Relaxed structures from a DFT study of these cases:
- the reaction Hf(CF3COO)2* + Cl* + CF3COOH(g) → Hf(CF3COO)3* + HCl(g) at a top Hf atom (originally bonded to 4 O and 3 Cl) on chlorinated monoclinic HfO2(-111), with 9.2 Cl per nm²
- the reaction Hf(CF3COO)3* + Cl* → Hf vacancy + HfCl(CF3COO)3(g) at a top Hf atom (originally bonded to 4 O and 3 Cl) on chlorinated monoclinic HfO2(-111), with 9.2 Cl per nm²
- the reaction Hf* + 4 Cl* → Hf vacancy + HfCl4(g) at a top Hf atom (originally bonded to 4 O and 3 Cl) on chlorinated monoclinic HfO2(-111), with 9.2 Cl per nm²
- the reaction Hf* + 4 Cl* + 3 CF3COOH(g) → Hf vacancy + HfCl(CF3COO)3(g) + 3 HCl(g) at a top Hf atom (originally bonded to 4 O and 3 Cl) on chlorinated monoclinic HfO2(-111), with 9.2 Cl per nm²
- a top Hf atom (originally bonded to 4 O and 3 Cl) carrying 2 CF3COO (the surface has 2 Cl fewer) on chlorinated monoclinic HfO2(-111), with 9.2 Cl per nm²
- a top Hf atom (originally bonded to 4 O and 3 Cl) carrying 3 CF3COO (the surface has 3 Cl fewer) on chlorinated monoclinic HfO2(-111), with 9.2 Cl per nm²

They can include metastable forms and reference structures, such as a clean host or a free molecule. Learned potentials proposed many of the starting structures, and made any amorphous part.

A slab (6 C, 21 Cl, 9 F, 36 Hf and 66 O atoms), relaxed in r2SCAN+rVV10 with the first 42 atoms held:
138
Lattice="11.8704 0 0 -4.9449 11.0328 0 0 0 30" pbc="T T F"
Cl 4.511 2.11 6
Cl -1.092 5.788 6.001
Cl 5.171 9.465 6
Cl -0.351 2.509 6.469
Cl 5.913 6.187 6.468
Cl 0.31 9.863 6.469
Cl 7.944 3.608 6.684
Cl 2.34 7.286 6.684
Cl -3.265 10.963 6.684
Cl 7.888 0.628 6.99
Cl 2.283 4.305 6.99
Cl -3.322 7.982 6.99
O 10.39 0.469 8.192
Hf 9.594 2.335 8.177
O 4.785 4.146 8.191
Hf 3.989 6.012 8.177
O -0.821 7.824 8.192
Hf -1.616 9.69 8.177
Hf 3.752 2.41 8.281
Hf -1.853 6.087 8.281
Hf 4.413 9.765 8.281
O 4.139 0.48 8.472
O -1.466 4.158 8.473
O 4.799 7.835 8.473
Hf 6.124 0.074 8.667
Hf 0.519 3.752 8.666
Hf 6.784 7.429 8.666
O 1.78 2.051 8.759
O 8.045 5.729 8.76
O 2.44 9.406 8.759
Hf 0.452 0.42 8.874
Hf 6.717 4.098 8.874
Hf 1.112 7.775 8.874
O 5.896 2.092 9.122
O 0.29 5.77 9.121
O 6.556 9.447 9.121
O -0.585 2.196 9.509
O 5.681 5.873 9.509
O 0.076 9.551 9.509
O 8.383 2.891 9.671
O 2.777 6.569 9.671
O -2.828 10.246 9.671
O 3.765 2.926 10.382
O -1.876 6.598 10.39
O 4.446 10.284 10.408
O 6.634 0.192 10.742
O 1.011 3.851 10.737
O 7.274 7.542 10.75
O 0.246 0.294 11.007
O 6.5 3.965 10.974
O 0.879 7.648 10.992
Hf 5.458 2.011 11.253
Hf -0.189 5.704 11.269
Hf 6.11 9.37 11.294
O 4.199 0.405 11.446
O 4.856 7.759 11.44
O -1.422 4.083 11.475
Hf -0.261 2.313 11.627
Hf 5.974 5.967 11.559
Hf 0.386 9.657 11.632
Hf 8.524 3.476 11.705
Hf 2.912 7.176 11.709
Hf -2.671 10.834 11.677
O 9.681 1.684 11.846
O 4.054 5.373 11.796
O -1.557 9.047 11.828
Hf 8.418 0.063 11.977
Hf 2.838 3.758 11.979
Hf -2.788 7.413 12.003
O 1.789 1.855 12.345
O 2.434 9.202 12.268
O 7.923 5.526 12.379
O 1.583 5.578 12.444
O 7.259 1.921 12.499
O -3.97 9.263 12.535
O 4.524 2.82 12.834
O -1.146 6.521 12.884
O 5.141 10.11 12.946
O -0.12 2.811 13.639
O 0.489 10.133 13.626
O 8.888 3.616 13.8
O 3.048 7.278 13.776
O -2.338 10.969 13.767
Cl 5.659 6.533 14.026
O 3.071 10.981 14.137
O 2.734 3.955 14.196
O -3.241 7.329 14.193
Hf 1.452 1.649 14.441
Hf 2.177 9.024 14.42
Hf 7.823 5.339 14.545
Hf 1.822 5.77 14.515
O 0.192 0.091 14.553
Hf 7.655 1.988 14.616
O 6.517 3.783 14.565
Hf -3.433 9.375 14.603
O 0.783 7.58 14.737
O 9.736 1.557 14.901
Hf 4.604 3.133 14.902
O 0.029 5.11 14.95
Hf 5.097 10.652 14.948
Hf -1.149 6.943 15.042
O -1.491 8.965 14.957
O 5.756 1.382 15.082
Hf -1.338 3.53 15.134
Hf -0.684 10.906 15.124
O 3.279 1.676 15.327
O -2.324 5.279 15.529
O 3.696 9.124 15.854
Cl 6.568 8.756 16.032
O 0.944 9.89 16.27
Cl 0.486 2.615 16.625
O 7.155 5.802 16.552
Cl -2.75 10.548 16.823
Cl 8.33 2.861 16.888
Cl 2.433 6.15 16.918
O 10.311 0.236 17.073
Cl 4.658 3.81 17.19
Cl -0.982 7.249 17.438
C 6.503 6.156 17.534
O 5.393 6.756 17.508
C 1.237 9.917 17.506
F 4.702 0.721 17.626
Hf 3.867 8.075 17.691
O 2.109 9.259 18.068
C 5.352 10.778 18.206
C 0.474 10.912 18.408
O 4.963 9.617 18.519
F 8.275 5.343 18.9
C 7.112 5.971 18.947
F 6.285 0.604 19.102
F 10.546 1.89 19.188
F -0.347 10.285 19.229
F 0.299 0.467 19.419
C 10.838 0.606 19.375
F 7.3 7.196 19.467
F 6.276 5.298 19.732
Cl 3.396 7.307 19.868
F 10.326 0.211 20.534

A molecule (6 C, 1 Cl, 9 F, 1 Hf and 6 O atoms), relaxed in r2SCAN+rVV10:
23
pbc="F F F"
Hf -0.644 -0.146 0.658
Cl -2.322 -0.657 2.172
O 0.731 -1.765 1.311
C 1.378 -0.913 1.97
C 2.574 -1.341 2.841
F 3.529 -0.416 2.808
F 2.15 -1.48 4.104
F 3.071 -2.5 2.425
O 1.031 0.305 1.951
O -0.667 2.015 0.643
C -1.542 2.027 -0.274
C -2.093 3.38 -0.76
F -2.766 3.24 -1.894
F -2.915 3.87 0.176
F -1.095 4.242 -0.946
O -1.967 0.948 -0.755
O -0.97 -1.648 -0.888
C -0.003 -1.188 -1.554
C 0.374 -1.813 -2.909
F 0.157 -0.918 -3.879
F 1.669 -2.138 -2.91
F -0.345 -2.9 -3.157
O 0.666 -0.204 -1.133
